{"formula": "In2ZnS4", "sg": "I4_1/amd, No. 141", "case": "neutral point defect Zn_In, 28 atoms per supercell", "xc": "PBE+D3(BJ)", "remark": "doubtful: the moment doesn't fit the electron count, so bands are partly filled on this k-mesh", "total spin moment per cell [μ_B]": 0.781, "highest spin magnetic moment among all atomic sites [μ_B]": 0.110}
{"formula": "SnSiO4", "sg": "Cmmm, No. 65", "case": "point defect N_O (next to 1 Si), in-plane biaxial strain of +0.8%, (001)-oriented ({001} in the tetragonal setting), 1 of 16 sites doped", "xc": "AM05", "total spin moment per cell [μ_B]": 1, "highest spin magnetic moment among all atomic sites [μ_B]": 0.620}
{"formula": "Al5GaN6", "sg": "R3, No. 146", "case": "neutral point defect V_Al (site 3 of 3), 48 atoms per supercell", "xc": "r2SCAN", "total spin moment per cell [μ_B]": 3, "highest spin magnetic moment among all atomic sites [μ_B]": 0.473}
{"formula": "AlB5N6", "sg": "R3, No. 146", "case": "point defect O_N (site 1 of 4), 1 of 24 replaced", "xc": "LAK", "total spin moment per cell [μ_B]": 1, "highest spin magnetic moment among all atomic sites [μ_B]": 0.374}
{"formula": "wurtzite AlN", "sg": "P63mc", "case": "Pb substituting for Al, under -1.5% of biaxial strain in the (0001) plane, 1 in 18", "xc": "PBEsol+D3(BJ)", "total spin moment per cell [μ_B]": 0.938, "highest spin magnetic moment among all atomic sites [μ_B]": 0.192}
{"formula": "SiO2", "sg": "P6_322, No. 182", "case": "point defect Sb_Si, 25% Sb doping", "xc": "PBEsol", "total spin moment per cell [μ_B]": 0.995, "highest spin magnetic moment among all atomic sites [μ_B]": 0.133}
{"formula": "Mo2Se3Te", "sg": "P-3m1, No. 164", "case": "neutral point defect V_Mo (next to 6 Se), 36 atoms per supercell", "xc": "PBE", "remark": "doubtful: the moment doesn't fit the electron count, so bands are partly filled on this k-mesh", "total spin moment per cell [μ_B]": 0.655, "highest spin magnetic moment among all atomic sites [μ_B]": 0.085}
{"formula": "ZnMg3O4", "sg": "Pm-3m, No. 221", "case": "point defect Ag_Zn, 1 of 4 replaced", "xc": "r2SCAN", "remark": "doubtful: the moment doesn't fit the electron count, so bands are partly filled on this k-mesh", "total spin moment per cell [μ_B]": 0.852, "highest spin magnetic moment among all atomic sites [μ_B]": 0.274}